{"compound": "Al2Mo3C", "space_group": "P4_132", "system": "Cr(Mo), 1 in 12", "method": "HSE06", "remark": "doubtful", "substitution energy E_sub [eV]": 0.07}
{"compound": "GaFe8Sc3", "space_group": "Cm", "system": "Co(Fe) (site 1 of 4), 1 in 24", "method": "HSE06", "remark": "doubtful: it includes the strain energy of another functional's geometry", "substitution energy E_sub [eV]": -0.62}
{"compound": "GaPd4La2As3", "space_group": "C222", "system": "Au(Pd) (site 3 of 3), 1 in 12", "method": "optB88-vdW", "remark": "doubtful: it includes the strain energy of another functional's geometry", "substitution energy E_sub [eV]": 0.68}
{"compound": "GaInS3", "space_group": "P6_1", "system": "Nb(In), 1 in 6", "method": "r2SCAN", "substitution energy E_sub [eV]": 0.07}
{"compound": "Ga5Co", "space_group": "I4/mcm", "system": "Cd(Ga) (2-fold site), 1 in 20", "method": "BEEF-vdW", "substitution energy E_sub [eV]": 0.89}
{"compound": "GaZnNO", "space_group": "Pca2_1", "system": "Se(N), 1 in 8", "method": "PBEsol", "remark": "doubtful", "substitution energy E_sub [eV]": 1.96}
{"compound": "CdPbSe2", "space_group": "R3m", "system": "Sb(Se) (3-fold site), 1 in 14", "method": "rVV10", "substitution energy E_sub [eV]": 1.93}
{"compound": "PbO2", "space_group": "Pnma", "system": "Li(Pb), 1 in 8", "method": "r²SCAN+SOC", "substitution energy E_sub [eV]": 4.11}
{"compound": "AuPtTi6", "space_group": "Pm-3", "system": "Zn(Au), 1 in 4", "method": "MACE-MPA-0 (machine-learned potential)", "substitution energy E_sub [eV]": 1.09}
{"compound": "chalcopyrite GaAgS2", "space_group": "I-42d", "system": "Ge(Ag), 1 in 8", "method": "r2SCAN", "substitution energy E_sub [eV]": 2.48}
{"compound": "rhombohedral perovskite AlBiO3", "system": "Li(Al), 1 in 8", "method": "r²SCAN+rVV10", "substitution energy E_sub [eV]": 6.21}
{"compound": "Ti5Al2N3", "space_group": "R-3m", "system": "Hf substituting for Ti (site 2 of 3), 1 in 20", "method": "HSE06", "substitution energy E_sub [eV]": 0.57}
{"compound": "delta-Al3Pd2", "system": "vanadium substituting for Al (6-fold site), 1 in 18", "method": "SevenNet-l3i5 (machine-learned potential)", "substitution energy E_sub [eV]": 1.84}
{"compound": "NbZr2HfN4", "space_group": "P4/mmm", "system": "Bi(Zr), 1 in 8", "method": "MACE-MPA-0 (machine-learned potential)", "substitution energy E_sub [eV]": 7.42}
{"compound": "PdTiMg", "space_group": "P4/nmm", "system": "Ta(Ti), 1 in 8", "method": "vdW-DF-cx", "remark": "doubtful: it includes the strain energy of another functional's geometry", "substitution energy E_sub [eV]": 0.36}
{"compound": "Al6RhBa", "space_group": "P4/mmm", "system": "Ga(Al) (next to 5 Al), 1 in 24", "method": "PET-OMAD-S (machine-learned potential)", "substitution energy E_sub [eV]": -0.53}
{"compound": "MnCoSn4", "space_group": "C2/m", "system": "Rh substituting for Co, 1 in 4", "method": "vdW-DF2", "remark": "doubtful: it includes the strain energy of another functional's geometry", "substitution energy E_sub [eV]": -1.29}
{"compound": "Al2Ga3CuO8", "space_group": "Imm2", "system": "F(O) (next to 2 Al and 2 Ga), 1 in 16", "method": "PBEsol", "substitution energy E_sub [eV]": 1.15}
{"compound": "Ta3CrC4", "space_group": "P4/mmm", "system": "Fe substituting for Cr, 1 in 4", "method": "PBEsol", "substitution energy E_sub [eV]": 1.01}
{"compound": "Pt3Hf2Mg2", "space_group": "R-3m", "system": "Zr(Hf), 1 in 8", "method": "r²SCAN+D3(BJ)-ATM", "substitution energy E_sub [eV]": 0.07}
{"compound": "Hg4SSe2Te", "space_group": "Pmm2", "system": "As substituting for Se, 1 in 8", "method": "HSE06", "remark": "doubtful: it includes the strain energy of another functional's geometry", "substitution energy E_sub [eV]": 1.46}
{"compound": "Ir3RuCa2Si4", "space_group": "P-4m2", "system": "La(Ca), 1 in 8", "method": "BEEF-vdW", "remark": "doubtful: it includes the strain energy of another functional's geometry", "substitution energy E_sub [eV]": -0.80}
{"compound": "Y2BaS3", "space_group": "P-3m1", "system": "Ta(Y), 1 in 8", "method": "vdW-DF-cx", "remark": "doubtful: it includes the strain energy of another functional's geometry", "substitution energy E_sub [eV]": 4.15}
{"compound": "Al2Ti6O", "space_group": "Fm-3m", "system": "Pb(Ti), 1 in 24", "method": "r²SCAN+SOC", "remark": "doubtful: it includes the strain energy of another functional's geometry", "substitution energy E_sub [eV]": 2.82}
{"compound": "Mo2Nb2CN3", "space_group": "P2/m", "system": "P(N) (site 2 of 3), 1 in 12", "method": "HSE06", "substitution energy E_sub [eV]": 3.62}
{"compound": "MgB4", "space_group": "Pnma", "system": "Be substituting for Mg, 1 in 8", "method": "r2SCAN", "substitution energy E_sub [eV]": 1.64}
{"compound": "Ca2AsH", "space_group": "Cmcm", "system": "Sc(Ca) (12-fold site), 1 in 16", "method": "r2SCAN", "substitution energy E_sub [eV]": 0.63}
{"compound": "Ni2Cu2Ca3As4", "space_group": "P-3m1", "system": "La(Ca) (next to 6 As and 6 Cu), 1 in 9", "method": "HSE06", "substitution energy E_sub [eV]": -0.79}
{"compound": "Ba2ScAsO6", "space_group": "Fm-3m", "system": "F substituting for O, 1 in 24", "method": "SevenNet-0+D3(BJ) (machine-learned potential)", "substitution energy E_sub [eV]": -0.54}
{"compound": "Bi2O2ClBr", "space_group": "P4mm", "system": "Pb(Bi) (site 2 of 2), 1 in 8", "method": "PET-OMat-S+D3(BJ) (machine-learned potential)", "substitution energy E_sub [eV]": 0.64}
{"compound": "ordered CdSe0.6Te0.4", "space_group": "Cm", "system": "As(Te) (site 1 of 2), 1 in 6", "method": "PET-OMat-S (machine-learned potential)", "substitution energy E_sub [eV]": 1.24}
{"compound": "HfZrCS", "space_group": "P-6m2", "system": "F substituting for S (next to 6 Hf), 1 in 8", "method": "LDA", "remark": "doubtful: it includes the strain energy of another functional's geometry", "substitution energy E_sub [eV]": 0.13}